Calculated properties

1. monoclinic HfO2 (P21/c), Nb on Hf's site next to Zr on Hf's site, charge 0, spin 1/2, about C1 symmetry, nucleus: Nb with 7 O at 2.00 to 2.26 Å, part of the defect and with the most spin: DD-PBE0 on HSE06 geometries (remark: transition-metal guests' couplings missed their lab check; much of the isotropic part may be the PAW potential's error; the PAW potential put a test molecule's isotropic part far off; the orbital term is left out, and may be large) A_iso(⁹³Nb) -240 MHz